Computed values

crystal, symmetry, system, method, remark, result
Mg2SiO4, Fd-3m, at 7.5 GPa, revTPSS, doubtful, hole effective mass mh* harmonically averaged over directions 2.920 m₀
B2NP, I-42d, +1% biaxial strain in the (110) plane, DFT-PBEsol, -, "Poisson's ratio (Voigt–Reuss–Hill average) 0.136; longitudinal sound speed in the polycrystalline material 12.73 km/s; speed of sound (shear waves, polycrystal) 8.266 km/s; Debye temperature ΘD from the average sound velocity 1315 K"